Formula, Case, Functional, Remark, ΔE_mix vs. isostructural 2D ZrTiSe4 and 2D ZrTiTe4 [meV per atom]
Zr2Ti2Te3Se5, sheet, r²SCAN, doubtful: it includes the strain energy of another functional's geometry, 9.045
ZrTiTe2Se2, sheet, GGA-PBEsol, -, 6.893
ZrTiTeSe3, sheet, SevenNet-0 (machine-learned potential), -, -24.83